Simulation summary

Formula	System	Method	Remark	Ground-state q_Bader(Ti) [e]	Final-state Bader charge of Ti, including the core-hole charge [e]
bare TiN (100) substrate	surface Ti atom (bonded to 5 N, and to O of the adsorbate; level with the adsorbate-free surface's top heavy atom; one of 2 alike) beside reacted EtCOOH (split into C3H5O2 (on Ti) and H (on Ti)), coverage 0.86 × 10¹⁴ cm⁻²	r2SCAN on r2SCAN+rVV10 geometries	other products may be lower	1.95	1.57
TiO2(001) (anatase, hydroxylated, terminal OH at 4.7 nm⁻²)	surface Ti atom (bonded to 6 O; 1.4 Å below the adsorbate-free surface's top heavy atom) beside the adsorbed product of the step O-Ti(OiPr)3* + H2O → O-Ti(OH)(OiPr)2* + iPrOH (earlier: Ti(OiPr)4 binds at O-H and loses OiPr as iPrOH), coverage 0.78 × 10¹⁴ cm⁻²	r2SCAN on r2SCAN+rVV10 geometries	the real surface's full reconstruction is left out; the product may have lower forms	2.29	2.10
bare C54-TiSi2(001)	surface Ti atom (bonded to H and 8 Si, and to As of the adsorbate; level with the adsorbate-free surface's top heavy atom) beside reacted AsH3 (split into AsH2 (on Si and Ti) and H (on Si and Ti)), coverage 0.64 per nm²	r2SCAN on r2SCAN+rVV10 geometries	the thin slab distorts; the surface is metastable, as it has a lower form; other products may be lower	1.29	0.88